Computed values

* amorphous InGaZnO4 of low density (5.24 g/cm³), O atom (bonded to 1 Ga and 3 Zn; 3.51 Å from the defect) at an O vacancy (charge 0; the missing O was bonded to 2 In and 2 Zn; nearest metals In at 1.5 Å, Zn at 2.3 Å, In at 2.3 Å, Zn at 3.3 Å and Ga at 3.4 Å): DFT (r2SCAN) (remark: not checked against measurements; a learned potential made the glass; with the core hole its sign may differ) O 1s BE shift (initial state only) vs. mean O BE of the defect-free film 0.12 eV, change in the atom's initial-state O 1s binding energy on introducing the defect 0.10 eV
* SiO2 in the amorphous state, one Ar atom, energetically preferred site in one glass model, centered 3.05 Å from the nearest atom of the unperturbed network, closest approach Ar–O at 3.10 Å: rev-vdW-DF2 on r2SCAN+rVV10 geometries (remark: not checked against measurements; a learned potential made the glass) binding energy of the dissolved species in the host (free gas as zero, negative if bound) -0.15 eV